Simulation summary

We ran harmonic transition-state theory on r²SCAN+rVV10//rev-vdW-DF2 on the reaction Ru(hfac)2* + O* → Ru(CF3C(O)CC(CF3)O)(hfac)* + OH* on Ru(0001) (hfac: hexafluoroacetylacetonate) (remark: the same calculation in rev-vdW-DF2 missed its lab check on barriers) and found that its log10(kf/s⁻¹) at 200 °C, per site at unit coverages is -8.8, its log10(kf/s⁻¹) at 300 °C, per site at unit coverages is -4.9, its log10(kf/s⁻¹) at 400 °C, per site at unit coverages is -2.2 and its log10 kb (s⁻¹ per site, unit coverages) at 300 °C is 3.2. We ran r²SCAN+rVV10 on one Mo atom on free-standing pristine monolayer 1T-TiS2 (remark: not checked against measurements) and found that its penetration barrier through the sheet from the landing site is 1.28 eV and its Eb for penetration through the sheet, from the most stable site is 1.81 eV.